Q: What does rev-vdW-DF2 give for the neutral Ga(B) defect in BGaS₂ (P6̄m2) (32-atom cell, μ_i = μ_i(pure element))?
A: The E_form is -0.26 eV.